Computed values

Experimentally, Mo on GaP has a Schottky barrier for electrons of 1.13 eV (300 K, n-type; average where reported values spread). Calculations on Im-3m Mo(110) on F-43m GaP(110) with r2SCAN+rVV10 with HSE06 band edges (remark: this method failed a lab check: a barrier's change between two metals on one substrate) yield an n-type barrier height of 0.96 eV and a p-type barrier height of 1.26 eV. Calculations on P63/mmc Ru(10-10) on Pca21 ZrO2(100) with r2SCAN+rVV10 (remark: this method failed a lab check: work of separation) yield an interfacial work of separation of 1.71 J m⁻².